[HSE12] Ti2CeO6(11-20) slab in P-31m, 5.1 Å film: theoretical smallest direct gap = 4.177 eV [expt.: bulk Ti2CeO6 (C2/m): band gap 2.7 eV]
[rMS-RPBEl] AgInSe2 in Pna21, (100) surface, 3.7 Å film: theoretical smallest direct gap = 2.264 eV [expt.: bulk AgInSe2 (chalcopyrite, I-42d): band gap 1.2 eV (direct)]